## orthorhombic radium chloride (Pnma)
r2SCAN+rVV10 results
density: 5.29 g/cm³
energy above competing phases: -288 meV/atom
cohesive energy: 4.40 eV/atom
experiment: density 4.91 g/cm³

## trigonal SiCH2 (P3m1)
r2SCAN meta-GGA results
formation energy: -0.18 eV per atom

## K3Gd3O5NH (Cm)
r2SCAN meta-GGA results
density: 5.54 g/cm³
energy above competing phases: 27 meV/atom
cohesive energy: 5.18 eV/atom

## RuSbAs (P21/c), (100) surface
RPBE results
adsorption energy of H by RPBE: -0.12 eV